According to HISS, orthorhombic MoPd (Pmma) has a theoretical VBM–CBM gap of 0.00 eV.